Calculated properties

* the gas-phase dissociative electron attachment e⁻ + MnO3Cl → MnO2Cl⁻ + O: r2SCAN-D4//ωB97X-D3(BJ) (remark: not checked against measurements; the double hybrid and the other functionals disagree; a ground state's spin is unsure) 0 K thermochemical limit for the reaction 0.83 eV